Experiment gives MgSiO3 (P21/c) a density of 3.19 g/cm³ (clinoenstatite, specific gravity). At the r2SCAN level, clinoenstatite (magnesium metasilicate) in #14 shows a density of 3.22 g/cm³, an energy above competing phases of -7 meV/atom and a cohesive energy of 6.04 eV/atom. At the r2SCAN level, tetragonal SnTi2O6 in #136 shows a density of 5.22 g/cm³, an energy above competing phases of 39 meV/atom and a cohesive energy of 6.08 eV/atom. At the r2SCAN level, monoclinic Ga4Pr3LaO12 in #6 shows a density of 7.31 g/cm³ and an energy above competing phases of 1 meV/atom. According to r2SCAN+rVV10, orthorhombic calcium bismuth tantalate in #36 has a density of 8.73 g/cm³, an energy above competing phases of -31 meV/atom and a cohesive energy of 6.21 eV/atom. According to r2SCAN+rVV10, orthorhombic Zn2La2O5 in #62 has a density of 6.58 g/cm³, an energy above competing phases of 46 meV/atom and a cohesive energy of 5.67 eV/atom. According to r2SCAN+U, Cs2NaFeF6 in Fm-3m has a density of 4.59 g/cm³ and an energy above competing phases of -33 meV/atom. According to r2SCAN, orthorhombic Cu3CsS3 in #63 has a density of 4.31 g/cm³, an energy above competing phases of 69 meV/atom, a cohesive energy of 3.57 eV/atom and a states at Fermi level of 0.75 per eV per atom. At the r2SCAN level, tetragonal SrGeO4H2 in #122 shows a density of 4.16 g/cm³, an energy above competing phases of 16 meV/atom and a cohesive energy of 4.68 eV/atom. At the r2SCAN level, tetragonal BiNb5 in #131 shows a density of 9.81 g/cm³, an energy above competing phases of -15 meV/atom, a cohesive energy of 5.79 eV/atom and a states at Fermi level of 0.67 per eV per atom. At the r2SCAN level, Sr3Ir in Cmcm shows a density of 5.15 g/cm³, an energy above competing phases of 48 meV/atom, a cohesive energy of 3.30 eV/atom and a states at Fermi level of 0.58 per eV per atom. At the r2SCAN+rVV10 level, rhombohedral Bi3Sb in #160 shows a density of 9.06 g/cm³, an energy above competing phases of 9 meV/atom, a cohesive energy of 2.61 eV/atom and a states at Fermi level of 0.06 per eV per atom. At the r2SCAN level, orthorhombic Pb7GeO16 in #71 shows a density of 9.15 g/cm³, an energy above competing phases of 41 meV/atom and a cohesive energy of 3.91 eV/atom. At the r2SCAN level, rhombohedral TaLuC2 in #166 shows a density of 12.68 g/cm³, an energy above competing phases of -97 meV/atom, a cohesive energy of 7.63 eV/atom and a states at Fermi level of 0.13 per eV per atom. According to r2SCAN+U, CaCrF5 in C2/c has a density of 3.14 g/cm³ and an energy above competing phases of 7 meV/atom. According to r2SCAN, CaAg2Ge2 in I4/mmm has a density of 6.55 g/cm³, an energy above competing phases of 14 meV/atom, a cohesive energy of 3.44 eV/atom and a states at Fermi level of 0.26 per eV per atom. According to r2SCAN, hexagonal ordered Ta1.5Nb0.5S3 in #182 has a density of 7.47 g/cm³, an energy above competing phases of -22 meV/atom and a cohesive energy of 6.08 eV/atom. According to r2SCAN, Ca2Zn17 in R-3m has a density of 6.59 g/cm³, an energy above competing phases of 15 meV/atom, a cohesive energy of 1.73 eV/atom and a states at Fermi level of 0.31 per eV per atom. In experiments on SnInAgS4 (cubic, Fd-3m), the density is 4.91 g/cm³. At the r2SCAN+rVV10 level, orthorhombic SnInAgS4 in #74 shows a density of 4.99 g/cm³, an energy above competing phases of -30 meV/atom and a cohesive energy of 3.66 eV/atom. At the r2SCAN level, Cu3Au-type Pt3Mn shows a density of 17.79 g/cm³, an energy above competing phases of -40 meV/atom, a cohesive energy of 5.56 eV/atom and a states at Fermi level of 0.72 per eV per atom. When SrSeO4 (P21/c) is measured, the density is 4.23 g/cm³ (monoclinic). According to r2SCAN, monazite-type strontium selenate has a density of 4.38 g/cm³, an energy above competing phases of -141 meV/atom and a cohesive energy of 4.47 eV/atom. In experiments on GaSbO4 (rutile, P42/mnm), the density is 6.54 g/cm³. According to r2SCAN, monoclinic gallium antimonate in #14 has a density of 6.54 g/cm³, an energy above competing phases of -100 meV/atom and a cohesive energy of 4.59 eV/atom. At the r2SCAN level, Cr3Si-type PtMo3 shows a density of 12.95 g/cm³, an energy above competing phases of 67 meV/atom, a cohesive energy of 5.73 eV/atom and a states at Fermi level of 0.94 per eV per atom. According to r2SCAN+U, orthorhombic CrMnLaSr3O8 in #38 has a density of 5.79 g/cm³ and an energy above competing phases of -11 meV/atom. At the r2SCAN level, hexagonal Zr4GaN3 in #194 shows a density of 7.03 g/cm³, an energy above competing phases of 33 meV/atom, a cohesive energy of 6.61 eV/atom and a states at Fermi level of 0.24 per eV per atom.